| formula | symmetry | case | method | remark | work function [eV] |
|---|---|---|---|---|---|
| VAu (100) surface | P2_1/m | 10.9 Å film | r2SCAN | - | 4.20 |
| Ti2As (001) surface | I4/mmm | 7.0 Å film | r2SCAN | - | 3.10 |
| Ag2Cu (101) surface | P4/nmm | 8.2 Å film | HSE06 | - | 4.21 |
| Hf2Zr3Rh3 (100) surface | Immm | 8.5 Å film | HSEsol | - | 3.86 |
| Ti2Pd2Sn (0001) surface | R-3m | 4.7 Å film | HSE06 | - | 4.23 |
| Ca3Pd2 | P4/mbm | (101) surface, 14.5 Å film | HISS | - | 2.94 |
| LaRhSn2 (001) surface | Cmcm | 6.9 Å film | rev-vdW-DF2 | - | 4.09 |
| ordered MgZr0.5Ti0.5 | - | film, in (110) orientation,, about 8 Å thick, with Li for the outermost Mg | r2SCAN | doubtful: the cells may be in different spin or electronic states, so their differences needn't come from the stated change | 3.14 |
| TiNi5 | Cmmm | (010) surface, 10.5 Å film | LDA | - | 4.48 |
| L10 VIr | P4/mmm | (101) surface, 8.7 Å film | r2SCAN+D3(BJ)-ATM | - | 4.52 |
| Ni6SnTeSe (100) surface | I4mm | 7.4 Å film | r2SCAN | - | 4.56 |
| Ti2NbCN2 (110) surface | I4mm | 8.6 Å film | PBEsol | - | 3.17 |